First-principles data

- m-ZrO2, Mg_Zr–N_O center: DFT-r2SCAN (remark: Mg_Zr–N_O(+5) has rearranged away from the named sites; Mg_Zr–N_O(+5) may not be converged) (5+/3+) level relative to the valence band maximum 0.24 eV
- α-Al2O3 (R-3c, no. 167), La_Al–V_O center: DFT-r2SCAN (remark: a lower state of La_Al–v_O(+3) may be missing) (3+/2+) level relative to the valence band maximum -0.43 eV
- rock-salt MgO, Li_Mg–V_Mg center: DFT-HSE06 (0/-) level relative to the valence band maximum 1.27 eV, (0/-) level's depth below the conduction band minimum 5.27 eV, (-/2-) level relative to the valence band maximum 1.34 eV, (-/2-) level's depth below the conduction band minimum 5.21 eV, (2-/3-) level relative to the valence band maximum 1.74 eV, (2-/3-) level's depth below the conduction band minimum 4.80 eV
- Pr2MoB2O9 (P-1, no. 2), Be_B center, 2i site at (0.24, 0.75, 0.84): DFT-HSE06 (remark: 4f levels left out) (+/-) level relative to the valence band maximum 1.41 eV, (+/-) level's depth below the conduction band minimum 3.33 eV
- β-NaFeO2-type MgSiN2, Si_i center: r2SCAN with HSE06 band edges (0/-) level relative to the valence band maximum 3.92 eV, (0/-) level's depth below the conduction band minimum 1.61 eV, (-/2-) level relative to the valence band maximum 4.39 eV, (-/2-) level's depth below the conduction band minimum 1.14 eV
- HgP2 (Pna21), P vacancy, site 4a at 0.01 0.73 0.15: DFT-HSE06 (remark: further charges may be stable) (+/0) level relative to the valence band maximum 0.71 eV, (+/0) level's depth below the conduction band minimum 1.21 eV, (0/-) level relative to the valence band maximum 0.87 eV, (0/-) level's depth below the conduction band minimum 1.05 eV
- Ba2AsSe3Br (Pnma), K on Ba's site, site 4c at 0.13 0.25 0.14: r2SCAN+rVV10 with HSE06 band edges (remark: further charges may be stable) (0/-) level relative to the valence band maximum 0.47 eV, (0/-) level's depth below the conduction band minimum 2.12 eV
- LiNbO3-type LiTaO3, N_i center: DD-RSH-CAM (0/-) level relative to the valence band maximum 4.31 eV, (0/-) level's depth below the conduction band minimum 2.37 eV, (-/3-) level relative to the valence band maximum 4.96 eV, (-/3-) level's depth below the conduction band minimum 1.72 eV
- monoclinic HfO2, Nb_Hf–N_i center: PBE0 (remark: Nb_Hf–N_i(-2) can rearrange into a lower defect; Nb_Hf–N_i(-3) can rearrange into a lower defect; Nb_Hf–N_i can rearrange into a lower defect) (2-/3-) level relative to the valence band maximum 5.11 eV
- RuSi4P4 (P1, no. 1), V_P center, Wyckoff position 1a (0.16, 0.02, 0.32): r2SCAN with HSE06 band edges (2-/3-) level relative to the valence band maximum 1.91 eV, (2-/3-) level's depth below the conduction band minimum 0.34 eV
- wurtzite ZnO, N_O–Na_Zn center: PBE0 (remark: N_O–Na_Zn(+4) may not be converged) (4+/2+) level relative to the valence band maximum 0.97 eV
- Li3P7 (P2_12_12_1, no. 19), H_i center: DFT-HSE06 (+/-) level relative to the valence band maximum 1.37 eV, (+/-) level's depth below the conduction band minimum 1.17 eV
- Mg2HgSe3 (Cc), Hg vacancy: r2SCAN+rVV10 with HSE06 band edges (-/2-) level relative to the valence band maximum 1.36 eV, (-/2-) level's depth below the conduction band minimum 0.84 eV
- zinc-blende CdTe (F-43m, no. 216), V_Te center: DFT-HSE06 (2+/0) level relative to the valence band maximum 1.13 eV, (2+/0) level's depth below the conduction band minimum 0.38 eV
- CaSb10O10S6 (C2/c, no. 15), O_S center, Wyck. 8f, x/a = 0.17, y/b = 0.07, z/c = 0.31: DFT-HSE06 (remark: The perfect crystal gains by a distortion that a defect or a carrier set off in another calculation, so it is probably unstable at 0 K, and these numbers are for the undistorted form) (+/0) level relative to the valence band maximum 0.24 eV, (+/0) level's depth below the conduction band minimum 2.27 eV
- In2Ti2O7 (C2/m, no. 12), H_i center: DD-RSH-CAM (+/0) level relative to the valence band maximum 4.84 eV, (+/0) level's depth below the conduction band minimum 1.30 eV, (0/-) level relative to the valence band maximum 6.07 eV, (0/-) level's depth below the conduction band minimum 0.08 eV
- ZnInGeAs3 (Cm, no. 8), Zn_In center: DFT-HSE06 (0/-) level relative to the valence band maximum 0.05 eV, (0/-) level's depth below the conduction band minimum 0.26 eV
- Rb2AgNbS4 (Fddd, no. 70), F_S center: r2SCAN+rVV10 with HSE06 band edges (+/0) level relative to the valence band maximum 1.76 eV, (+/0) level's depth below the conduction band minimum 1.37 eV, (0/-) level relative to the valence band maximum 2.66 eV, (0/-) level's depth below the conduction band minimum 0.47 eV
- Ag2SnTe2Se (Cmc21), N on Te's site: DFT-HSE06 (0/-) level relative to the valence band maximum 0.08 eV, (0/-) level's depth below the conduction band minimum 0.45 eV
- Ba3MgNb2O9 (P-3m1, no. 164), V_Nb center: r2SCAN with HSE06 band edges (0/-) level relative to the valence band maximum 1.60 eV, (0/-) level's depth below the conduction band minimum 2.67 eV, (-/5-) level relative to the valence band maximum 2.32 eV, (-/5-) level's depth below the conduction band minimum 1.95 eV
- diamond cubic Si (Fd-3m), Al on Si's site next to Se on Si's site: DFT-r2SCAN (remark: at or just beyond a band edge in HSE06) (0/-) level relative to the valence band maximum 0.89 eV
- CaMg(AsO4)F (C2/c, no. 15), V_F center: r2SCAN with HSE06 band edges (+/-) level relative to the valence band maximum 4.12 eV, (+/-) level's depth below the conduction band minimum 2.20 eV
- SrMg2Bi2 (P-3m1), Al on Mg's site: r2SCAN+rVV10 with HSE06 band edges (+/0) level relative to the valence band maximum 0.96 eV, (+/0) level's depth below the conduction band minimum 0.16 eV
- CsTmZnTe3 (Cmcm, no. 63), Zn_Tm center: r2SCAN+rVV10 with HSE06 band edges (remark: further charges may be stable; 4f levels left out) (0/-) level relative to the valence band maximum 0.46 eV, (0/-) level's depth below the conduction band minimum 1.63 eV